Task: estimate the HSE06 result for orthorhombic KEu2CuS6 (Fddd).
Answer: theoretical band gap 0.45 eV

Task: estimate the r²SCAN result for hexagonal LiAuAl (P63/mmc).
Answer: theoretical band gap 0.00 eV